With r2SCAN, we obtain for substitutional Cl on the Co sublattice at the B20 CoSi(001)/Ru(0001) coincidence interface (one solute per 0.96 nm² of interface, lattice-matched at 5:15 surface cells with a 11.6° twist, mismatch strain of 2.5% and -1.4% taken up by Ru) (remark: not checked against measurements; an idealized interface, with no sites tried inside the Ru; r2SCAN probably overstates its magnetism; may not be fully relaxed; the host has moments that may be an artifact; the interface was relaxed in a higher electronic state; the conductor would break within itself first) an E$_{seg}$,FS (substitutional site in bulk CoSi, solute on the CoSi fracture surface, negative if favourable) of -7.79 eV.